Simulation summary

Formula & Symmetry & Case & Method & Surface energy [J/m2] \\
\hline
ZrRuN$_2$ (zirconium ruthenium nitride) & R-3m & (11-20)-oriented surface, d$_{slab}$ = 4.9 Å & PBEsol & 3.19 \\
rutile tungsten dioxide & - & (0 0 1)-oriented surface, d$_{slab}$ = 4.1 Å & PET-OMAD-S (machine-learned potential) & 2.00 \\
ScTaC$_2$ (scandium tantalum carbide) & R-3m & (11-20)-oriented surface, d$_{slab}$ = 7.9 Å & PET-MAD-S 1.6 (machine-learned potential) & 3.39 \\
HfPdSi (hafnium palladium silicide) & Pnma & (0 1 0)-oriented surface, d$_{slab}$ = 3.9 Å & PBE & 1.89 \\
L11 CoPt & R-3m & (11-20) surface, 4.1 Å film & PBE & 2.03 \\
MoN (molybdenum mononitride) & P6$_3$/mmc & (10-10)-oriented surface, d$_{slab}$ = 12.3 Å & PBEsol & 2.34 \\
Li$_4$GeSiS$_6$ & Cm & (0 1 0)-oriented surface, d$_{slab}$ = 17.7 Å & PBE & 0.22 \\
TiSnS$_4$ (titanium tin sulfide) & Imma & (1 1 0)-oriented surface, d$_{slab}$ = 7.6 Å & PET-MAD-S 1.6 (machine-learned potential) & 0.44 \\